hexagonal Sr₂AgAuSb₂ [P6̄m2, #187]; PBE; ΔEf -0.8 eV per atom
tetragonal AgHgO [P4/mmm, #123]; SevenNet-0 (machine-learned potential); ΔEf 0.0 eV per atom
monoclinic Sn₂Ge₃Si₃ [Cm, #8]; PET-MAD-S 1.6 (machine-learned potential); ΔEf 0.1 eV per atom
monoclinic SbAuS₃ [C2/c, #15]; PBE; ΔEf 0.0 eV per atom
trigonal HfTiWN₃ [P3m1, #156]; PBE (remark: doubtful: it includes the strain energy of another functional's geometry); ΔEf -1.1 eV per atom
orthorhombic TiSnAs₂Se₂ [Imm2, #44]; MACE-MPA-0 (machine-learned potential); ΔEf -0.4 eV per atom
InGaSe2 [P4/ncc]; r2SCAN+rVV10 (remark: doubtful: it includes the strain energy of another functional's geometry); ΔEf -0.6 eV per atom
cubic La₂TiFeO₆ [Fm3̄m, #225]; LAK (remark: doubtful: it includes the strain energy of another functional's geometry); ΔEf -3.2 eV per atom
rhombohedral TlGaSeTe [R3m, #160]; r2SCAN (remark: doubtful: it includes the strain energy of another functional's geometry); ΔEf -0.4 eV per atom
hexagonal KCl [P6₃/mmc, #194]; PET-OMAD-S (machine-learned potential); ΔEf -1.9 eV per atom [lab value: KCl (Fm-3m): formation enthalpy = -436.5 kJ/mol, or -2.262 eV/atom (298 K)]
orthorhombic PdIn₂ [Immm, #71]; PET-OMat-S (machine-learned potential); ΔEf -0.3 eV per atom
monoclinic GeSSe [C2/m, #12]; LDA; ΔEf -0.3 eV per atom
rhombohedral In₅Ga₂Sb₇ [R3m, #160]; PBE; ΔEf -0.1 eV per atom
orthorhombic TlPI₄ [Cmmm, #65]; PET-OMAD-S (machine-learned potential); ΔEf -0.3 eV per atom
monoclinic Cd₇SeSTe₅ [Cm, #8]; WC; ΔEf -0.3 eV per atom
trigonal SrMg₂Sb₂ [P3̄m1, #164]; MACE-MPA-0 (machine-learned potential); ΔEf -0.8 eV per atom
Hf6ZrC4N3 [R3m]; PBEsol; ΔEf -1.5 eV per atom
WMoO6 [P4mm]; LDA; ΔEf -2.3 eV per atom
monoclinic Au₃SnSb [P2/m, #10]; PET-OMat-S (machine-learned potential); ΔEf -0.1 eV per atom
tetragonal LuGe₂TaO₆ [P4/mmm, #123]; PBE (remark: doubtful: it includes the strain energy of another functional's geometry); ΔEf -1.8 eV per atom
monoclinic W₄Se₅Te₃ [Pm, #6]; r2SCAN+D3(BJ)-ATM; ΔEf -0.4 eV per atom
Sr3Ni4Ga4 [I-43m]; PBE; ΔEf -0.4 eV per atom
tetragonal In₃PSb₂ [I4/mmm, #139]; r2SCAN+rVV10 (remark: doubtful: it includes the strain energy of another functional's geometry); ΔEf 0.0 eV per atom
rhombohedral Ru₄C₃Si [R3, #146]; r2SCAN; ΔEf 0.4 eV per atom